(101) surface of α-cristobalite SiO₂ with a single-silanol density of 4.9 nm⁻², Si atom (in a molecule with no bond to the surface; bonded to N and 3 C; one of 2 alike) of intact adsorbed SiMe3(NHSiMe3), surface coverage 0.61 nm⁻² by r2SCAN ΔSCF on r2SCAN+rVV10 geometries (remark: not checked against measurements) → core-level Si 2p3/2 binding-energy shift (relative to Si bonded to N and 3 C in gaseous SiMe3(NHSiMe3)) 0.09 eV, initial-state part of the Si 2p3/2 shift (relative to Si bonded to N and 3 C in gaseous SiMe3(NHSiMe3)) 0.69 eV, final-state (screening) part of the Si 2p3/2 shift (relative to Si bonded to N and 3 C in gaseous SiMe3(NHSiMe3)) -0.60 eV